Computed values

compound; space group; system; method; remark; E_f [eV]
AuCu4; No. 12; neutral point defect Au_Cu, 30-atom supercell, Au-rich conditions; vdW-DF-cx; doubtful: it includes the strain energy of another functional's geometry; 0.17
Sr2Au2Al; No. 12; neutral point defect V_Al, relative to the pure elements, supercell of 30 atoms; SevenNet-0 (machine-learned potential); -; 0.72
CsNa2Bi; No. 59; neutral point defect V_Bi, relative to the pure elements, supercell of 32 atoms; optB88-vdW; doubtful: it includes the strain energy of another functional's geometry; 2.65
La3Ru2Zn9; No. 12; neutral point defect Ru_La (17-fold site), relative to the pure elements, supercell of 28 atoms; r2SCAN; -; 2.78